DFT-PBE gives orthorhombic Ni3Mo (Pmmn) (under +1.5% shear between [010] and [001]) a density of states within about 0.2 eV of the Fermi level of 0.786 states/eV per atom.

WC predicts that CsCl-type TiNi has a density of states within about 0.2 eV of the Fermi level of 1.353 states/eV per atom and a mean Fermi velocity of 3.484 10⁵ m/s.

DFT (LDA) gives tetragonal Ta2CaSrO6 (I-42m) (-1.5% biaxial strain parallel to (110)) a density of states within about 0.2 eV of the Fermi level of 0.249 states/eV per atom.

DFT-r2SCAN predicts that trigonal InAg (P3m1) (+1.6% uniaxial deformation along [0001], cell otherwise fixed) (remark: doubtful) has a density of states within about 0.2 eV of the Fermi level of 0.312 states/eV per atom.

r2SCAN+rVV10 predicts that rhombohedral HfMgSb2 (R-3m) has a density of states within about 0.2 eV of the Fermi level of 0.243 states/eV per atom and a mean Fermi velocity of 6.070 10⁵ m/s.

MS2 gives rhombohedral HfSi4CGe4 (R3m) a density of states within about 0.2 eV of the Fermi level of 0.428 states/eV per atom.

RPBE predicts that Pt6PbSb (P4/mmm) (-0.75% uniaxial strain along [110]) (remark: doubtful) has a density of states within about 0.2 eV of the Fermi level of 0.551 states/eV per atom.

DFT-PBE gives orthorhombic Hf2Sr2SiCl5 (Immm) (+1% biaxial strain parallel to (010)) a density of states within about 0.2 eV of the Fermi level of 0.260 states/eV per atom.

DFT-PBE predicts that monoclinic MoWHf2N4 (C2/m) (at a pressure of 4.5 GPa) has a density of states within about 0.2 eV of the Fermi level of 0.245 states/eV per atom.

r2SCAN+rVV10 predicts that rhombohedral BiPbLi2Ca4 (R-3m) (remark: doubtful) has a density of states within about 0.2 eV of the Fermi level of 0.415 states/eV per atom.

DFT-PBE gives orthorhombic VSi (Amm2) a density of states within about 0.2 eV of the Fermi level of 0.557 states/eV per atom, a mean Fermi velocity of 4.404 10⁵ m/s and an energy relative to the Cmmm structure of -31.94 meV/atom.

DFT-PBE gives orthorhombic W3GePb5 (Fmm2) a density of states within about 0.2 eV of the Fermi level of 0.682 states/eV per atom.

revTPSS gives trigonal PtPdSbP (P3m1) a density of states within about 0.2 eV of the Fermi level of 0.472 states/eV per atom and a mean Fermi velocity of 6.071 10⁵ m/s.

DFT (LDA) predicts that In (I-43d) (-3% biaxial strain in the (001) plane) has a density of states within about 0.2 eV of the Fermi level of 0.512 states/eV per atom and a mean in-plane stress, positive in tension of -1.024 GPa.

DFT-PBEsol gives trigonal MoW2ZrN4 (P3m1) (+3% [11-20] uniaxial strain) a density of states within about 0.2 eV of the Fermi level of 0.383 states/eV per atom, an energy relative to the unstrained cell of 12.91 meV/atom and a uniaxial stress, positive in tension of 12.94 GPa.

DFT-PBEsol predicts that hexagonal PbCdLi2 (P-6m2) has a density of states within about 0.2 eV of the Fermi level of 0.461 states/eV per atom and a mean Fermi velocity of 8.751 10⁵ m/s.